PET-OMat-S (machine-learned potential) gives ordered Ge0.8Si0.2 (I-4m2, tetragonal) an enthalpy of formation of 0.01 eV/atom.
DFT (LDA) gives ScZrVMn (Pmmm, orthorhombic) (remark: not the ground state) a N(E) within ~0.2 eV of EF of 1.759 states/eV per atom, a mean carrier speed at the Fermi energy of 2.323 10⁵ m/s, a spin polarisation of the electronic states near the Fermi level of -20.55 % and a largest on-site spin moment of 1.443 μB.
GFN1-xTB (tight binding) predicts that TaWMo2Se8 (P-6m2, hexagonal) ((11-20) biaxial strain, ε = -1%) has a N(E) within ~0.4 eV of EF of 0.282 states/eV per atom.
DFT-r2SCAN predicts that ordered Ba0.5Sr0.5Hf0.5Zr0.5O3 (Pmmm, orthorhombic) (-0.5% [001] uniaxial strain) has an energy relative to the unstrained structure of 0.277 meV per atom and a σ_uniaxial (tensile > 0) of -1.227 GPa.